DFT results

Compound	Case	Functional	Remark	Result
B/P co-doped amorphous silica (3 B and 2 P per 14 Si, Si$_{28}$B$_{6}$P$_{4}$O$_{75}$ supercell)	reaction P-O + HF → P-F + H-O of one molecule with one P-O bond, P–O scission at a site chosen as representative, 1.56 Å bond, target P bound to 4 O, leaving-group O shared by 1 P and 1 Si with a bridging angle of 151°	r2SCAN+rVV10	barely checked against measurements; the glass is a bond-switching model; other bonds change too; probably about 0.2 eV too low, to judge by coupled cluster on molecules; the highest of 3 saddles; the H passes by way of another atom; a higher saddle may lie on the way	transition-state energy relative to the gas-phase molecule and pristine glass 0.82 eV; activation energy relative to the molecule's lowest-energy state next to the bond 1.40 eV
model native oxide of W: a-WO$_{3}$, 4.1 OH nm⁻²	reaction O-H* + Ru(tmm)(CO)3 → O-Ru(CO)3(tmm·H)* (Ru(tmm)(CO)3 = tricarbonyl(trimethylenemethane)ruthenium) at a full inhibitor layer of acetic acid (bound by AcOH + OH* → C2H3O2* + H2O; 3.4 per nm²), 1.46 nm² supercell	rev-vdW-DF2//r2SCAN+rVV10	not checked against measurements; an unconfirmed saddle; one patch of a glass that a learned potential made	E$_{TS}$ relative to the separated reactants 0.90 eV; surface reaction barrier starting from the adsorbed state 1.54 eV; change in transition-state energy on inhibition, inhibited minus uninhibited, most favourable site on each surface 0.55 eV
a-TiO$_{2}$ (4.1 OH/nm²)	reaction [C6H5N]H* + Ru(EtCp)2 → [C6H5N]Ru(EtCp)* + EtCpH (Ru(EtCp)2 = bis(ethylcyclopentadienyl)ruthenium) at a full inhibitor layer of aniline (bound by aniline + OH* → C6H6N* + H2O; 2.7 per nm²), 1.46 nm² supercell	HSE06-D3(BJ)//r2SCAN+rVV10	not checked against measurements; an unconfirmed saddle; one patch of a glass that a learned potential made	E$_{TS}$ relative to the separated reactants 1.59 eV; surface reaction barrier starting from the adsorbed state 2.81 eV
pristine Mo(110)	reaction [C5H7O2]* + Mo(C6H6)2 → [C5H7O2]Mo(C6H6)* + C6H6 at a full inhibitor layer of acetylacetone (enol) (bound by Hacac → C5H7O2* + ½ H2; 3.3 per nm²), 1.54 nm² supercell	r2SCAN+rVV10	not checked against measurements; a structure isn't fully relaxed; from a constrained structure, not a true saddle; the true top may be higher	E$_{TS}$ relative to the separated reactants 1.08 eV